With rev-vdW-DF2, we obtain for the point defect Sn_Cr (site 1 of 2) in GeCr2SiTe6 (R3) (site fraction 1/6) a lattice constant a of 6.929 Å, a lattice constant c of 20.43 Å, a mean distance from the doped site to its 6 nearest neighbours of 3.039 Å and a change in volume per atom of 2.725 %.
With PBE, we obtain for PtAuMg6 (P-6m2) a density of states within about 0.4 eV of the Fermi level of 0.366 states/eV per atom and a highest zone-centre vibration of the computed cell of 331.6 cm⁻¹.